DFT results

Compound  Functional  Remark  Result
melt-quenched amorphous 43.7Al2O3·41.3SiO2·15.1B2O3  r2SCAN+rVV10  a learned potential made the glass  harmonic specific heat at 100 K 0.254 kJ/(kg K); harmonic specific heat at 150 K 0.420 kJ/(kg K); harmonic specific heat at 200 K 0.564 kJ/(kg K); harmonic specific heat at 250 K 0.686 kJ/(kg K); harmonic specific heat at 300 K 0.786 kJ/(kg K); harmonic specific heat at 400 K 0.934 kJ/(kg K)
a-Co71Ta20Hf9  r2SCAN  a learned potential made the glass  harmonic specific heat at 500 K 0.258 kJ/(kg K); harmonic specific heat at 600 K 0.260 kJ/(kg K)
melt-quenched amorphous 75.8SiO2·24.2Al2O3  r2SCAN+rVV10  a learned potential made the glass  harmonic specific heat at 500 K 0.986 kJ/(kg K); harmonic specific heat at 600 K 1.05 kJ/(kg K)
a-Fe64Hf9B27  r2SCAN  a learned potential made the glass  harmonic specific heat at 100 K 0.192 kJ/(kg K); harmonic specific heat at 150 K 0.272 kJ/(kg K); harmonic specific heat at 200 K 0.323 kJ/(kg K); harmonic specific heat at 250 K 0.357 kJ/(kg K); harmonic specific heat at 300 K 0.380 kJ/(kg K); harmonic specific heat at 400 K 0.407 kJ/(kg K)
a-Co73Hf20Zr7  r2SCAN  a learned potential made the glass  harmonic specific heat at 500 K 0.286 kJ/(kg K); harmonic specific heat at 600 K 0.288 kJ/(kg K)
melt-quenched amorphous Al0.85Si0.15O0.63N0.63  r2SCAN+rVV10  a learned potential made the glass  harmonic specific heat at 500 K 1.00 kJ/(kg K); harmonic specific heat at 600 K 1.06 kJ/(kg K)
melt-quenched amorphous Ge43Si19Te38  r2SCAN+rVV10  a learned potential made the glass  harmonic specific heat at 500 K 0.286 kJ/(kg K); harmonic specific heat at 600 K 0.288 kJ/(kg K)
melt-quenched amorphous In19Si17Se64  r2SCAN+rVV10  a learned potential made the glass  harmonic specific heat at 100 K 0.209 kJ/(kg K); harmonic specific heat at 150 K 0.252 kJ/(kg K); harmonic specific heat at 200 K 0.276 kJ/(kg K); harmonic specific heat at 250 K 0.290 kJ/(kg K); harmonic specific heat at 300 K 0.299 kJ/(kg K); harmonic specific heat at 400 K 0.309 kJ/(kg K)